Simulation summary

We ran r2SCAN+rVV10 on CsRbBr2 in P4/mmm and found that its mean atoms-in-molecules (AIM) basin volume for Cs is 39.5 Å^3, its mean atoms-in-molecules (AIM) basin volume for Rb is 31.5 Å^3 and its mean atoms-in-molecules (AIM) basin volume for Br is 49.2 Å^3. When monoclinic silver bismuth tungstate in C2/m is calculated with DFT-r2SCAN, the mean atoms-in-molecules (AIM) basin volume for Ag is 19.5 Å^3, the mean atoms-in-molecules (AIM) basin volume for Bi is 16.6 Å^3, the mean atoms-in-molecules (AIM) basin volume for W is 9.0 Å^3 and the mean atoms-in-molecules (AIM) basin volume for O is 13.3 Å^3. We ran DFT-r2SCAN on cubic Eu2ScSbO6 in Fm-3m and found that its mean atoms-in-molecules (AIM) basin volume for Eu is 18.0 Å^3, its mean atoms-in-molecules (AIM) basin volume for Sc is 7.9 Å^3, its mean atoms-in-molecules (AIM) basin volume for Sb is 8.3 Å^3 and its mean atoms-in-molecules (AIM) basin volume for O is 13.1 Å^3. When Mn4FeRh5 in P4/mmm is calculated with DFT-r2SCAN, the mean atoms-in-molecules (AIM) basin volume for Mn is 10.4 Å^3, the mean atoms-in-molecules (AIM) basin volume for Fe is 10.2 Å^3 and the mean atoms-in-molecules (AIM) basin volume for Rh is 17.2 Å^3. We ran DFT-r2SCAN on tetragonal ordered Pt3Ga0.5Al0.5 in P4/mmm and found that its mean atoms-in-molecules (AIM) basin volume for Pt is 17.2 Å^3, its mean atoms-in-molecules (AIM) basin volume for Ga is 10.4 Å^3 and its mean atoms-in-molecules (AIM) basin volume for Al is 5.0 Å^3. When monoclinic chromium antimony trisulfide in P21/m is calculated with r2SCAN+rVV10, the mean atoms-in-molecules (AIM) basin volume for Cr is 10.2 Å^3, the mean atoms-in-molecules (AIM) basin volume for Sb is 19.8 Å^3 and the mean atoms-in-molecules (AIM) basin volume for S is 25.4 Å^3. When rhombohedral germanium(IV) sulfate in R3 is calculated with DFT-r2SCAN, the mean atoms-in-molecules (AIM) basin volume for Ge is 5.9 Å^3, the mean atoms-in-molecules (AIM) basin volume for S is 3.5 Å^3 and the mean atoms-in-molecules (AIM) basin volume for O is 14.5 Å^3. When monoclinic RbAuSe2S in C2/c is calculated with r2SCAN+rVV10, the mean atoms-in-molecules (AIM) basin volume for Rb is 28.6 Å^3, the mean atoms-in-molecules (AIM) basin volume for Au is 29.4 Å^3, the mean atoms-in-molecules (AIM) basin volume for Se is 28.8 Å^3 and the mean atoms-in-molecules (AIM) basin volume for S is 29.1 Å^3. We ran r2SCAN+U on tetragonal CsMnF4 in P4/n and found that its mean atoms-in-molecules (AIM) basin volume for Cs is 33.1 Å^3, its mean atoms-in-molecules (AIM) basin volume for Mn is 7.7 Å^3 and its mean atoms-in-molecules (AIM) basin volume for F is 14.9 Å^3. We ran r2SCAN+rVV10 on rhombohedral Cs4PbCl6 in R-3c and found that its mean atoms-in-molecules (AIM) basin volume for Cs is 38.2 Å^3, its mean atoms-in-molecules (AIM) basin volume for Pb is 23.3 Å^3 and its mean atoms-in-molecules (AIM) basin volume for Cl is 35.5 Å^3. We ran DFT-r2SCAN on tetragonal Ca2MgSbN in P4/mmm and found that its mean atoms-in-molecules (AIM) basin volume for Ca is 13.4 Å^3, its mean atoms-in-molecules (AIM) basin volume for Mg is 7.1 Å^3, its mean atoms-in-molecules (AIM) basin volume for Sb is 48.4 Å^3 and its mean atoms-in-molecules (AIM) basin volume for N is 21.1 Å^3. When Zr3Co8Au in P3m1 is calculated with DFT-r2SCAN, the mean atoms-in-molecules (AIM) basin volume for Zr is 13.3 Å^3, the mean atoms-in-molecules (AIM) basin volume for Co is 13.1 Å^3 and the mean atoms-in-molecules (AIM) basin volume for Au is 19.8 Å^3. We ran DFT-r2SCAN on hexagonal Zr2Fe3Ni in P63/mmc and found that its mean atoms-in-molecules (AIM) basin volume for Zr is 14.3 Å^3, its mean atoms-in-molecules (AIM) basin volume for Fe is 14.5 Å^3 and its mean atoms-in-molecules (AIM) basin volume for Ni is 15.2 Å^3. We ran DFT-r2SCAN on orthorhombic titanium dioxide in Pnma and found that its mean atoms-in-molecules (AIM) basin volume for Ti is 6.9 Å^3 and its mean atoms-in-molecules (AIM) basin volume for O is 12.8 Å^3. We ran DFT-r2SCAN on orthorhombic Nb2W4Si5 in Ibam and found that its mean atoms-in-molecules (AIM) basin volume for Nb is 14.0 Å^3, its mean atoms-in-molecules (AIM) basin volume for W is 15.6 Å^3 and its mean atoms-in-molecules (AIM) basin volume for Si is 14.1 Å^3. We ran DFT-r2SCAN on cubic Cd4Al6MoO16 in I-43m and found that its mean atoms-in-molecules (AIM) basin volume for Cd is 17.3 Å^3, its mean atoms-in-molecules (AIM) basin volume for Al is 3.5 Å^3, its mean atoms-in-molecules (AIM) basin volume for Mo is 11.3 Å^3 and its mean atoms-in-molecules (AIM) basin volume for O is 18.1 Å^3.